Simulation summary

| Compound | Method | Remark | Electron injection barrier [eV] | Hole injection barrier [eV] |
|---|---|---|---|---|
| P6/mmm YB2(10-11) on Pnma LaYO3(100) | r2SCAN+rVV10 with HSE06 band edges | this method failed a lab check: a barrier's change between two metals on one substrate | 1.87 | 4.49 |